{"formula": "Al2Si2O7", "sg": "Fdd2", "xc": "r²SCAN", "a-axis lattice thermal conductivity at 300 K (r2SCAN, phonon BTE) [W/mK]": 18.24, "b-axis κ_l at T = 300 K obtained by solving the BTE with the r²SCAN functional [W/mK]": 20.89, "κ_L along c at 300 K (r2SCAN-BTE) [W/mK]": 26.04, "MFP below which phonons contribute 50% of κ_lat at 300 K (r²SCAN, BTE) [nm]": 153.0, "isotope-pure κ_ph at T = 300 K, averaged over directions (BTE, r2SCAN) [W/mK]": 21.77, "τ_4ph⁻¹/τ_tot⁻¹ for heat-carrying modes (r2SCAN-BTE, T = 300 K) [%]": 5.3}